[HSEsol] Ba₂CdBi₂ (space group #36): calculated E_g = 0.42 eV
[EV93] PdNi2B (space group Cmcm), (001) surface, 10.0 Å film: calculated E_g = 0.00 eV
[DFT (PBEsol)] monoclinic indium niobate: calculated E_g = 3.26 eV
[HSE06 hybrid DFT] Ni₃Cu₂Ga (space group #65): calculated E_g = 0.00 eV
[HSE06+D3] rhenium ditelluride (ReTe₂) (space group #2): calculated E_g = 0.84 eV
[HISS] α-magnesium sesquicarbide, (0 0 1) surface, d_slab = 5.6 Å: calculated E_g = 1.65 eV
[HSE06 hybrid DFT] KAcSeTe (space group #160): calculated E_g = 2.77 eV
[DFT (PBEsol)] Pb₃CdTe₄ (space group #166), (112̄0) surface, d_slab = 4.5 Å: calculated E_g = 1.13 eV
[HISS] MnCo₄Al₅ (space group #123): calculated E_g = 0.00 eV
[r2SCAN+rVV10] TiZrTaSe₆ (space group #146), freestanding sheet, 1-layer slab: calculated E_g = 0.00 eV
[HSEsol] BaAu₂InSn (space group #119), (1 0 0) surface, d_slab = 4.6 Å: calculated E_g = 0.00 eV
[optPBE-vdW] ordered Ta₀.₆Nb₀.₄C (space group #71): calculated E_g = 0.00 eV